Computed values

Crystal; Symmetry; Case; Functional; Remark; Electron effective mass m* [m0]
germanium(II) telluride; -; two-dimensional structure; PBEsol; -; 0.11
ZrCl4; P2/c; +0.75% shear strain between [010] and [001]; PBE+D3(BJ); doubtful; 3.12
O10PdPtTe4; P-1, no. 2; -; LDA; doubtful: the gap is so narrow that the bands may be inverted; 1.58
dimanganese diphosphate; P21/c, no. 14; -; LDA; not the ground state; 2.92
CdO4SnZn; Pmma, no. 51; -; PBE; -; 0.15
Ba2S3; I41md, no. 109; +4.5% uniaxial strain along [001], other dimensions held; PBEsol; -; 0.63
GeS2Sb2Te2; R3m, no. 160; -; r²SCAN+rVV10; -; 0.21
HfO6Pb2Zr; P4mm, no. 99; -; TASK; -; 0.35
GeHfSiTe8Zr; -; two-dimensional structure, +2% uniaxial strain along a shortest lattice vector, other dimensions held; PBE; -; 0.36
Br2Cl3Cs2IPb2; Pmm2, no. 25; +2% biaxial strain in the (001) plane, other dimensions held; PBEsol; -; 0.24
strontium aluminum niobate; P4/mmm, no. 123; +0.75% uniaxial strain along [100]; PBEsol; doubtful; 0.40
ZrSiO4; I-4m2; -; PBEsol; doubtful; 1.10